Simulation summary

tetragonal V3Ta2MoC6 in P4mm | GGA-PBEsol | density of states within about 0.4 eV of the Fermi level 0.488 states/eV per atom | shear modulus (Hill average) 213.2 GPa | Young's modulus (Hill average) 524.7 GPa | elastic constant C11 628.0 GPa | elastic constant C12 252.4 GPa | elastic constant C13 123.3 GPa
orthorhombic CsO in Cmce, uniaxially strained by +0.75% along [010] | r²SCAN | calculated band gap 2.26 eV